Computed values

a mean-field microkinetic model on RPBE//rev-vdW-DF2 (worse than guessing on published processes) gives the thermal ALD cycle MoCl4 / purge / HCHO / purge for Mo on Mo(110) (doses: 10 Pa for 2 s then 100 Pa for 10 s, with 5 s purges) (remark: this model missed its lab check; saturation is unsure, as dense layers rebuild the surface; no growth of Mo, with solid MoCl2 favoured; that may be false, as this functional puts deposition too far uphill) a net Mo growth per cycle (200 °C) of 0.00 atoms/nm².